DFT results

A substitutional tantalum impurity at the rhodium site in CsCl-type RhIn [Pm-3m] (dopant: Ta, 6.25%) was studied in hybrid DFT (HSE06), where its mean density of states in a window of roughly ±0.4 eV centred on EF equals 0.392 states/eV per atom.

The (100) surface of ZrGaSe [P4/nmm] (3.7 Å film) was studied in hybrid DFT (HSE06), where its mean density of states in a window of roughly ±0.2 eV centred on EF equals 0.380 states/eV per atom.

CoSb2O3Br2 [P-1] was studied in rVV10 (remark: not the ground state), where its atomic volume equals 21.0 Å³/atom.

Within HSEsol, the orthorhombic Pt3Si(100) surface (11.0 Å thick film) is found to have a mean density of states in a window of roughly ±0.2 eV centred on EF of 0.270 states/eV per atom.

The (100) surface of Zn-Al compound ZnAl [P4/nmm] (9.8 Å thick film) was studied in DFT (LDA) (remark: doubtful), where its mean density of states in a window of roughly ±0.2 eV centred on EF equals 0.300 states/eV per atom.

HfSi4Ge2C7 [Cm] was studied in DFT (PBEsol), where its mixing enthalpy with respect to Imm2 HfSi6C7 and Imm2 HfGe6C7 equals 7.443 meV atom⁻¹.

Within DFT (r2SCAN), neutral silicon on the palladium site in Ba2Pd6SiP [R-3m] (30-site supercell, all Δμ = 0 relative to the elemental phases) is found to have a defect formation energy of 1.06 eV.

Within DFT (PBEsol), the (11-20) surface of TiNb3CN3 [R3m] (4.6 Å film) is found to have a vacuum work function of 3.90 eV.

Within DFT (r2SCAN), the (100) surface of LuAgTe2 (lutetium silver telluride) [P-421m] (13.7 Å thick film) is found to have an E_vac − E_CBM of 4.46 eV.

Neutral vanadium on the manganese site in V-Mn-Ru compound V6MnRu [Amm2] (cell size N_atoms = 32) was studied in DFT (r2SCAN), where its mean density of states in a window of roughly ±0.4 eV centred on EF equals 0.926 states/eV per atom.

Fr3CsCuBr3 (francium cesium copper bromide) [Amm2] was studied in DFT (PBEsol), where its formation energy equals -1.20 eV/atom.

Within DFT (r2SCAN), Cs2KInF4 [Cm] is found to have a shear sound speed (polycrystalline) of 1.219 km/s and a Debye characteristic temperature from elastic data of 139.9 K.

Within r²SCAN+rVV10, a neutral selenium vacancy (site 2 of 6) in NbWSe3Te [P3m1] (48-site supercell, all Δμ = 0 relative to the elemental phases) is found to have a defect formation energy of 3.94 eV.

A film with its surfaces parallel to the (100) planes of Au-Cu compound Au5Cu (thickness ~10 Å, Zn replacing the outermost Au atoms) was studied in DFT (PBEsol), where its vacuum work function equals 4.20 eV.

A sheet of ZrSnS2Te2 [Pm] (1 layer) was studied in HSEsol (remark: doubtful), where its vacuum work function equals 5.65 eV.

The (101) surface of Hf-Nb-Zn compound Hf4NbZn5 [P4/mmm] (6.5 Å thick film) was studied in DFT (PBEsol), where its surface energy equals 2.07 J m⁻².

The (101) surface of Sc2Rh4Pt2B (scandium rhodium platinum boride) [I4/mmm] (13.8 Å thick film) was studied in DFT (PBEsol), where its surface energy equals 2.33 J m⁻².

Neutral rhodium on the zinc site in Rh-Pt-Zn compound RhPt2Zn4 [I4/mmm] (28-site supercell, all Δμ = 0 relative to the elemental phases) was studied in DFT (LDA) (remark: doubtful: it includes the strain energy of another functional's geometry), where its defect formation energy equals 1.55 eV.

the Sc-Pt-Zn-Ga compound Sc4PtZn2Ga [R-3m] was studied in HSEsol, where its mean density of states in a window of roughly ±0.4 eV centred on EF equals 0.387 states/eV per atom.

Within hybrid DFT (HSE06), the (110) surface of Ca-Y-Zn compound Ca2YZn3 [P4/mmm] (10.1 Å thick film) is found to have a vacuum work function of 3.26 eV.

The (11-20) surface of Pt-Au-Zn compound Pt2AuZn7 [P3m1] (8.5 Å thick film) was studied in DFT (r2SCAN), where its average nearest-neighbour interatomic distance equals 2.541 Å, its extent of the slab's atomic coordinates along the surface normal equals 7.190 Å and its minimum interatomic distance equals 2.492 Å.

Within hybrid DFT (HSE06), Ag2In2SO3 [Pm] is found to have a calculated largest gap near EF of 0.444 eV and a calculated energy separation between the highest filled and lowest empty states of 0.444 eV.

Within DFT (LDA), a neutral Na vacancy in Na3N [Pm-3m] (32-atom cell) is found to have a mean density of states in a window of roughly ±0.4 eV centred on EF of 0.729 states/eV per atom.

Within DFT (PBEsol), CuAl2O4 [Fd-3m] is found to have a total magnetic moment per atom of 0.14 μB/atom.